Calculated properties

formula; case; method; remark; ²⁹Si a_iso [MHz]; silicon-29 dipolar hyperfine coupling constant (A∥ − A_iso)/2 [MHz]
Si; pair made of substitutional Al and a Co interstitial, charge 0, spin 1, about C3v symmetry, nucleus: Si with 4 Si at 2.35 to 2.36 Å, 4.48 Å from the atom with the most spin, mean of 6 alike; HSE; the isotropic part lacks core polarization; -4.71; -0.47